{"formula": "carbon", "sg": "Fd-3m", "case": "nearest-neighbor Al_C–B_C pair, ground-state structure at each charge state q", "xc": "HSE06", "trap level Et − Ev (0/−) [eV]": 2.27, "dε(0/-1)/dP, referenced to the VBM [meV/GPa]": 5, "pressure coefficient of the (0/-1) transition level relative to the conduction band, as depth below the CBM [meV/GPa]": 1}